First-principles data

ordered Hg0.5Zn0.5Se [Pna21], selenium on the mercury site (Se_Hg)
functional: r2SCAN+rVV10 with HSE06 band edges
zero phonon line (electron capture at charge +1): 0.85 eV
relaxation energy (electron capture at charge +1): 0.44 eV
mean phonon energy (electron capture at charge +1): 18 meV
lower bound on the Huang Rhys factor (electron capture at charge +1): 24.0
classical barrier to nonradiative capture (electron capture at charge +1): 0.10 eV
emission peak if radiative (electron capture at charge +1): 0.41 eV

calcium vanadium oxide (Ca2V3O8) [C2/m], (100) slab, top layer Ca, then 4 O, from the bulk band edges
functional: HSE
electron affinity: 1.0 eV

alpha-quartz SiO2 [P3221], hafnium–copper complex (Hf_Si–Cu_i)
functional: HSE
metastable transition level above valence band (+1/0): 6.06 eV
metastable transition level below conduction band (+1/0): 1.73 eV

spinel Sn3N4, Nd-on-Sn substitution, lattice site 8a (0.12 0.12 0.12), host decomposition products as atomic reservoirs
functional: r2SCAN with HSE06 band edges
formation energy with Fermi level in mid gap: 1.75 eV

ordered CdSe0.8S0.2 [P3m1], sulfur vacancy (V_S), site 1b at 1/3 2/3 0.02
functional: r2SCAN+rVV10 with HSE06 band edges
remark: further charges may be stable
transition level above valence band (+2/0): 0.68 eV
transition level below conduction band (+2/0): 0.89 eV

stannite Cu2HgSiTe4 [I-42m], (110) surface, ending in HgSiTe2 over Te, from the bulk band edges
functional: r2SCAN+rVV10
ionization potential: 5.0 eV

Na3AsS3 [P213], magnesium dopant on a sodium site (Mg_Na), site 4a at 0.82 0.82 0.82
functional: HSE
transition level above valence band (+1/-1): 2.40 eV
transition level below conduction band (+1/-1): 1.03 eV

Rb2Cd(SeO3)2 [R-3m], interstitial oxygen (O_i), in the growth that favours it most
functional: r2SCAN with HSE06 band edges
remark: further charges may be stable
formation energy with Fermi level at valence band top (charge 0): 0.81 eV
formation energy with Fermi level at valence band top (charge -1): 4.75 eV
formation energy with Fermi level at valence band top (charge -2): 8.86 eV

bulk 2H-WSe2, Ca_i migration, q=+2
functional: r²SCAN
remark: r2SCAN's barrier changed by -0.26 eV from the smaller supercell to the larger, so it may not be converged in the cell's size
migration barrier (within the (0 0 1) plane): 1.50 eV

wurtzite MgTe(21-30), top layer MgTe, then MgTe, from the bulk band edges
functional: HSE
ionization potential: 6.4 eV

PbSe [Cmcm], (001) surface, ending in half a plane of PbSe over PbSe, from the bulk band edges
functional: HSE
electron affinity: 3.7 eV
lab value: PbSe (Fm-3m): electron affinity = 4.2 eV

ferroelectric orthorhombic HfO2, potassium in an interstitial position (K_i)
functional: HSE
remark: further charges may be stable
zero phonon line (hole capture at charge 0): 4.77 eV
relaxation energy (hole capture at charge 0): 1.31 eV
mean phonon energy (hole capture at charge 0): 57 meV
lower bound on the Huang Rhys factor (hole capture at charge 0): 23.1
classical barrier to nonradiative capture (hole capture at charge 0): 2.28 eV
emission peak if radiative (hole capture at charge 0): 3.46 eV